Computed values

the fcc Cu(111) / 1 atomic plane of hcp Ru(0001) / fcc Cu(111) junction, listed from the bottom up, matched at 13:12:13 surface cells, strained by up to 1.8%, each crystal's close-packed rows turned from the last one's by 16° then 16°, the two leads aligned by r2SCAN + Landauer transport (remark: this method missed its lab check on sharp joins of pure metals; an idealized interface; a layer is distorted or partly rebuilt; it has moments that may be an artifact; a lower structure may exist) => AR 0.436 fΩ m², mean reflection coefficient for electrons 32.7 %, conductance per area from the Landauer formula 0.7489 ×10¹⁵ S/m²
N-intercalated hcp Ru(10-10) / hcp Ru(10-10) junction at 6.9 N atoms per nm², lower layer first, close-packed rows parallel by PBEsol + Landauer transport (remark: the same calculation in r2SCAN missed its lab check on sharp joins of pure metals; an idealized interface) => AR 0.731 fΩ m², mean reflection coefficient for electrons 50.7 %, conductance per area from the Landauer formula 0.6941 ×10¹⁵ S/m²
fcc Ir(111) junction with an Si areal density of 6.9 × 10¹⁸ m⁻² between the two Ir leads, bottom-up layer sequence, 0° between close-packed rows, leads aligned with one another by r2SCAN + Landauer transport (remark: this method missed its lab check on sharp joins of pure metals; an idealized interface) => AR 0.639 fΩ m², mean reflection coefficient for electrons 54.8 %, conductance per area from the Landauer formula 0.8573 ×10¹⁵ S/m²
hcp Ru(0001) / 2 atomic planes of bcc Mo(110) / hcp Ru(0001) junction, stack listed bottom to top, 15:14:15 surface unit cells, maximum strain 1.8%, twist between close-packed rows of successive crystals 11° then 11° by PBEsol + Landauer transport (remark: the same calculation in r2SCAN missed its lab check on sharp joins of pure metals; an idealized interface) => AR 0.960 fΩ m², mean reflection coefficient for electrons 61.4 %, conductance per area from the Landauer formula 0.6395 ×10¹⁵ S/m²
Σ29 (423)[11-2] symmetric tilt grain boundary in bcc W by r2SCAN + Landauer transport (remark: this method missed its lab check; may not be converged) => AR 1.59 fΩ m², mean reflection coefficient for electrons 57.0 %, conductance per area from the Landauer formula 0.3591 ×10¹⁵ S/m²
Σ15 (5-12)[11-2] symmetric tilt grain boundary in fluorite CoSi2 by PBEsol + Landauer transport (remark: the same calculation in r2SCAN missed its lab check on pure metals' clean boundaries; a lower structure may exist) => AR 1.76 fΩ m², mean reflection coefficient for electrons 58.8 %, conductance per area from the Landauer formula 0.3338 ×10¹⁵ S/m²
Σ3 (112)[1-10] symmetric tilt grain boundary in L12 Al3Sc by LAK + Landauer transport (remark: the same calculation in r2SCAN missed its lab check on pure metals' clean boundaries) => AR 1.77 fΩ m², mean reflection coefficient for electrons 49.9 %, conductance per area from the Landauer formula 0.2812 ×10¹⁵ S/m²
(20-23) twin boundary in WC-type WC by r2SCAN + Landauer transport (remark: this method missed its lab check on pure metals' clean boundaries) => AR 5.82 fΩ m², mean reflection coefficient for electrons 60.6 %, conductance per area from the Landauer formula 0.1042 ×10¹⁵ S/m²
the Σ5 (110)/(7-10)[001] asymmetric tilt grain boundary in fcc Rh by LAK + Landauer transport (remark: the same calculation in r2SCAN missed its lab check) => AR 0.448 fΩ m², mean probability of electron backscattering into the (110) grain for incidence from that grain 51.0 %, mean probability of electron backscattering into the (7-10) grain for incidence from that grain 52.0 %, conductance per area from the Landauer formula 1.150 ×10¹⁵ S/m²
(314) TB in C11b MoSi2 by r2SCAN + Landauer transport (remark: this method missed its lab check on pure metals' clean boundaries; sensitive to the cell, as the crystal has few channels; may not be converged) => AR 13.1 fΩ m², mean reflection coefficient for electrons 62.9 %, conductance per area from the Landauer formula 0.04806 ×10¹⁵ S/m²
asymmetric Σ9 (552)/(-1-12) grain boundary in FCC Cu with tilt axis [1-10] by PBEsol + Landauer transport (remark: the same calculation in r2SCAN missed its lab check; may depend on the cell's size; the boundary changed form in its last relaxation) => AR 0.183 fΩ m², mean probability of electron backscattering into the (552) grain for incidence from that grain 18.1 %, mean probability of electron backscattering into the (-1-12) grain for incidence from that grain 16.5 %, conductance per area from the Landauer formula 0.9428 ×10¹⁵ S/m²
the Σ61 (650)[001] symmetric tilt grain boundary in fcc Al by LAK + Landauer transport (remark: the same calculation in r2SCAN missed its lab check) => AR 0.262 fΩ m², mean reflection coefficient for electrons 26.0 %, conductance per area from the Landauer formula 0.9920 ×10¹⁵ S/m²
Si-terminated fluorite CoSi2(111) / one sheet of h-BN / Si-terminated fluorite CoSi2(111) junction, listed from the bottom up, matched at 4:9:4 surface cells, close-packed rows parallel, the two leads twinned, taking the sheet's zigzag rows by r2SCAN + Landauer transport (remark: this method missed its lab check on sharp joins of pure metals; an idealized interface) => AR 36.8 fΩ m², mean reflection coefficient for electrons 96.8 %, conductance per area from the Landauer formula 0.02629 ×10¹⁵ S/m²
ZrSi2/F/ZrSi2 stack ((001)-oriented C49 leads, 7.3 F atoms/nm²), lower layer first, close-packed rows parallel by r2SCAN + Landauer transport (remark: this method missed its lab check on sharp joins of pure metals; an idealized interface; may not be converged; a lower structure may exist) => AR 9.99 fΩ m², mean reflection coefficient for electrons 78.8 %, conductance per area from the Landauer formula 0.07882 ×10¹⁵ S/m²
the Σ29 (520)[001] symmetric tilt grain boundary in CsCl-type IrAl by PBEsol + Landauer transport (remark: the same calculation in r2SCAN missed its lab check on pure metals' clean boundaries) => AR 8.85 fΩ m², mean reflection coefficient for electrons 74.6 %, conductance per area from the Landauer formula 0.08426 ×10¹⁵ S/m²
the Σ51 (551)[1-10] symmetric tilt grain boundary in rock-salt ZrN by LAK + Landauer transport (remark: the same calculation in r2SCAN missed its lab check on pure metals' clean boundaries) => AR 0.643 fΩ m², mean reflection coefficient for electrons 42.2 %, conductance per area from the Landauer formula 0.6565 ×10¹⁵ S/m²